Computed values

W on the Ti site at the (113) twin boundary in C54 TiSi2, Ti replaced by the solute 3.5 Å from the plane of the boundary, one solute every 0.72 nm², axes a, b, c in order of increasing length | DFT-r2SCAN (remark: not checked against measurements) | solute segregation energy, referenced to a substitutional site in bulk TiSi2 (negative values favour segregation) 0.15 eV